Computed values

| Crystal | Symmetry | System | Functional | Remark | Result |
|---|---|---|---|---|---|
| the gas-phase dissociative electron attachment e⁻ + V(SMe)4 → V(SMe)3 + SMe⁻ | - | - | PBE0-D3(BJ)//ωB97X-D3(BJ) | not checked against measurements | thermochemical onset at 0 K 0.90 eV |
| β-ZrF4(100) bearing one additional ZrF4 unit | - | reaction Zr* + F* + H2O(g) → Zr(OH)* + HF(g) at the added Zr atom (originally bonded to 6 F), surface unit cell of 1.54 nm² | rev-vdW-DF2//r2SCAN+rVV10 | not checked against measurements | reaction energy of the ligand's uptake 0.35 eV |
| AlN(0001), with three F for every four top Al atoms | - | C atom (bonded to 3 H and Si, and to Al of the surface) of intact adsorbed SiMe3(NMe2), coverage 1.00 per nm² | PBEsol ΔSCF on r2SCAN+rVV10 geometries | not checked against measurements; the slab has an unscreened polarization field; a bond of the surface opens | C 1s core-level shift (CLS) from the C site with 3 H and one Si as nearest neighbors in an isolated DMATMS molecule 0.62 eV |
| β-Si3N4(0001) with 6.0 Si-H and 6.0 NH per nm² | - | etch step (*N)2(*NH)SiH + HF(g) + HF(g) → (*N)2SiHF···*NH2 + HF(g) (HF adding across the Si-N back bond (to *NH), with a second HF as the proton's relay), 1.50 nm² cell | r2SCAN+rVV10 | - | interatomic distance between the newly bonded Si and F atoms in the product 1.68 angstrom; interatomic distance between the newly bonded N and H atoms in the product 1.02 angstrom |
| wurtzite gallium(III) nitride | P6_3mc | Mg_{Ga}–V_{Ga} center, total spin moment of 2 μB in the 0 charge state and 3 μB in the -1 charge state, with a metastable structure in the 0 charge state | HISS | may be a broken-symmetry spin state; the spin is unsure; the carrier changes its orbital on the way; such barriers missed their lab check, and real ones can be far lower | Marcus barrier height for hole trapping at the defect with charge -1 0.32 eV |
| V_Ga near the interface of Si3N4 on polar Al0.25Ga0.75N surfaces | - | 5.8 Å deep in Al0.25Ga0.75N, measured from interface 1 (metal-polar (0001) face of Al0.25Ga0.75N against Si3N4), 4 N neighbours | HSE06 hybrid DFT | one site in one model | total spin magnetization in charge state 0 3 Bohr magnetons; R_min(N-N) across the vacancy (charge 0) 3.41 angstrom; Hirshfeld spin population of the most spin-polarized atom, N, charge state 0 0.66 Bohr magnetons |
| amorphous In-Ga oxide (In:Ga = 2:1) | - | O atom (bonded to 2 In and 2 Ga; 3.50 Å from the defect) at an O vacancy (charge +2; the missing O was bonded to 2 In and 2 Ga; nearest metals In at 1.8 Å, Ga at 2.1 Å, In at 2.2 Å, Ga at 2.6 Å and Ga at 3.4 Å) | LAK on r2SCAN geometries | such values missed their lab check; a learned potential made the glass; includes a lasting rearrangement of the glass | oxygen-17 quadrupolar coupling C_Q -2.95 MHz |
| zinc-blende GaAs | F-43m | S on As's site next to a vacancy of Ga, charge -1, spin 1/2, about Cs symmetry, nucleus: As with 4 Ga at 2.45 to 2.47 Å, 4.16 Å from the atom with the most spin, mean of 2 alike | PBEsol on HSE06 geometries | the isotropic part lacks core polarization; in a test radical the isotropic part was over 25% off the all-electron value | isotropic hyperfine coupling to arsenic-75 8.97 MHz; axial hyperfine interaction parameter b for ⁷⁵As (where A∥ = a + 2b) 10.1 MHz |
| oxidative addition reaction Rh(CH2CHCH2)(CO) + HBr → RhH(CH2CHCH2)Br(CO) in the gas phase | - | - | ωB97X-D3(BJ) | - | Br–H distance in the product (broken bond) 2.98 angstrom; Br-H Mayer BO (cleaved bond, product) 0.02; interatomic distance R(Rh-Br) of the newly created bond in the product 2.45 angstrom; BO_Mayer(Rh–Br) of the new bond in the product 0.83; interatomic distance R(Rh-H) of the newly created bond in the product 1.49 angstrom; BO_Mayer(Rh–H) of the new bond in the product 0.93 |
| non-crystalline In–Ga–Zn oxide with [In]:[Ga]:[Zn] = 2:1:1 | - | O atom (bonded to 1 In and 2 Ga; 3.51 Å from the defect) at an O vacancy with one H 2.6 Å away (charge -1; as H on metal; the missing O was bonded to 1 In, 1 Ga and 2 Zn; the metals nearest to the vacant site are Ga at 1.6 Å, In at 1.7 Å, Zn at 2.2 Å, Zn at 2.3 Å and Zn at 3.6 Å) | r2SCAN meta-GGA | such values missed their lab check; a learned potential made the glass; metals trap two of the electrons, and in HSE06 such forms are almost never as stable as charge +1 | oxygen-17 quadrupolar coupling C_Q 4.30 MHz; EFG tensor asymmetry 0.76 |
| gaseous SnF(NH2) | - | name: amidofluorotin | binary-encounter-Bethe (BEB) theory on G0W0 levels//ωB97X-D3(BJ) | not checked against measurements | total cross section for ionization by electron impact at 70 eV 7.90 Å²; total cross section for ionization by electron impact at 100 eV 7.74 Å²; total cross section for ionization by electron impact at 200 eV 6.25 Å²; total cross section for ionization by electron impact at 500 eV 3.74 Å²; total cross section for ionization by electron impact at 1000 eV 2.28 Å² |
| Zr-O bond-breaking reaction in wet etching of Zr silicate by aqueous H3PO4 (cluster model Zr(OSiH3)2(OH)-OSiH3) | - | 3 additional explicit H₂O, etchant at 1 mol L⁻¹, path starting with binding of the new group at the metal center | LC-ωPBE-D3(BJ)/SMD//B3LYP-D4 | this method missed its lab check; the change with temperature is unreliable; the metal has fewer neighbors than in many solids, so may react far more easily than its film; the metal may hold too few waters; ωB97M-V's barriers on metals are below measured ones; forms with a further bridge, which can be much lower, were left out | log10 of the Eyring rate constant per bond (s⁻¹) at 80 °C and 1 M etchant 4.9; log10 of the Eyring rate constant per bond (s⁻¹) at 160 °C and 1 M etchant 6.5 |
| B1 magnesia | - | C_{O} center, M_tot = 3 μ_B at q = +1, M_tot = 2 μ_B at q = 0 | HISS + one-dimensional multiphonon theory with HSE06 coupling | the carrier changes its orbital on the way; such values missed their lab check badly, and real capture can be far faster | direct nonradiative multiphonon hole capture cross section at T = 300 K, initial charge state 0 1.6e-20 cm² |
| substitutional Hf on the Ru site in amorphous Ru37Ta37N26 | - | mean of the per-site values | PBEsol on r2SCAN geometries | not checked against measurements; a learned potential made the glass; some hops differ from the host atom's; only 1 site gave a value; sites were chosen for an easy hop of the host's atom | impurity–vacancy binding energy with a neighboring V_Ru (positive values mean attraction) -0.39 eV |
| amorphous SiO2 with 4.1 OH per nm² | - | band of the antisymmetric deformation of CH3 bonded to Si (4 modes per cell) at the reacting site after the step O-H* + SiMe3(OEt) → O-SiMe2(OEt)* + CH4, 1.5 nm² cell | DFT (PBEsol) | not checked against measurements; one small patch, and a learned potential made the glass; the product may have lower forms; rough, from few k-points | infrared intensity per cell, sum of the two in-plane polarizations 12 km/mol |
| NH2 adsorbed on Rh(211) precovered with 1.7 (MeCp) per nm² | - | 1.78 nm² cell | RPBE//rev-vdW-DF2 | the same calculation in rev-vdW-DF2 missed its lab check on clean surfaces; the layer has a lower arrangement that the search missed | formation energy relative to NH3(g) and H2(g) -0.48 eV |
| ferroelectric orthorhombic hafnium dioxide | - | Y_{Hf} center, charge 0, spin 1/2, about C1 symmetry, nucleus: O with 2 Hf at 2.02 to 2.13 Å and 1 Y at 2.43 Å, 2.34 Å from the atom with the most spin | HSE06 hybrid DFT | a lower, rearranged state exists; the defect's images may have set the spin's place; the electron may be partly the host's own | l = 1 component of the spin population in the atom's PAW sphere 0.314 electrons |
| inward diffusion of S at the Si-terminated PtSi(011) surface | - | axes b < a < c, 1.3 S atoms/nm², from its most stable site on the surface to that up to 2.37 Å deep | rev-vdW-DF2 | not checked against measurements; the saddle leads to a state with a displaced host atom | overall activation energy (no ZPE) 3.90 eV; change in the energy barrier on including zero-point energy 0 eV; preexponential factor A at 300 °C 1.1e+12 s⁻¹ |
| O vacancy close to the o-HfO2(100)/a-SiO2 heterointerface | - | 4.5 Å into orthorhombic HfO2 from interface 1, site bonded to 3 Hf | HSE06 hybrid DFT | one site in one model; a metastable level; this method missed its lab check | CTL (0/-1) relative to the o-HfO2 VBM 5.50 eV; ε(0/-1) below the CBM of orthorhombic HfO2 0.53 eV; ε(0/-1) − E_VBM, a-SiO2 6.08 eV; Ec − E(0/-1), amorphous SiO2 1.39 eV; CTL (-1/-2) relative to the o-HfO2 VBM 5.18 eV; ε(-1/-2) below the CBM of orthorhombic HfO2 0.85 eV |
| hydroxyl-covered monoclinic ZrO2(-111) with a bridging OH density of 4.5 × 10¹⁴ cm⁻² | - | surface Zr atom (bonded to 6 O, and to N of the adsorbate; 1.3 Å below the adsorbate-free surface's top heavy atom) beside the adsorbed product of the step O-H* + O-Zr(C5H5)(NMe2)2* → (O)2Zr(C5H5)(NMe2)* + HNMe2 (earlier: ZrCp(NMe2)3 binds at O-H and loses NMe2 as HNMe2), 0.75 nm⁻² coverage | HSE06 ΔSCF on r2SCAN+rVV10 geometries | its lab check passed, but had no case like this; the product may have lower forms; less sure for a transition metal in a compound | Zr 3d5/2 BE shift from the substrate signal -0.03 eV |
| (2×1) Si(100) with Cl on every dimer atom, one each | - | etch step Cl(g) → Cl (on its neighbour Si), with none of the surface's bonds parted (the first reaction of Cl• near the C-Si back bond of (*Si)2(*SiCl)CCl; C in place of the reacting Si atom), surface unit cell of 1.18 nm² | HSE06-D3(BJ)//r2SCAN+rVV10 with a ωB97M-V cluster correction | not checked against measurements; without the halogen atom's spin-orbit coupling | adsorption energy before reaction (negative if bound) -0.24 eV |
| uncovered, distorted (100) face of TaN in its cubic phase | - | surface Ta atom (bonded to 3 N, and to O of the adsorbate; 0.1 Å above the adsorbate-free surface's top heavy atom) beside adsorbed atomic O, 0.65 nm⁻² coverage | r2SCAN+rVV10 | the thin slab distorts; the surface is metastable, as it has a lower form; a lower magnetic state wasn't used; a bond of the surface opens | shortest Ta-N bond distance 2.00 angstrom; longest Ta–N bond 2.21 angstrom; bond length between surface Ta and adsorbate O 1.94 angstrom |
| a-InGaO (In:Ga = 3:1) | - | nearest metal to an H on metal at an O vacancy holding two H (charge 0) | LAK ΔSCF on r2SCAN geometries | not checked against measurements; a learned potential made the glass | In 3d BE shift vs. the defect-free film's In mean (average of 7 In sites) -0.11 eV; lower end of the range of In 3d binding-energy shifts ΔEb at 7 In sites (zero at the In mean of the film without defects) -0.39 eV; highest indium 3d binding-energy shift among the 7 sites occupied by indium, with that element's mean in the defect-free film taken as zero 0.20 eV; site-to-site variation (1σ) in the In 3d core-level shift across the 7 sites where the atom in question is In 0.25 eV |
| cobalt disilicide (CoSi2) | Fm-3m | interstitial P diffusion, P kicks out a host Co in its rest configuration, highest-energy saddle point for 3D diffusion, 3×Si and 3×Co around P, displaced host Si | r2SCAN meta-GGA | - | partial charge on phosphorus from Bader analysis -1.33 e; P Bader volume 15.7 Å³ |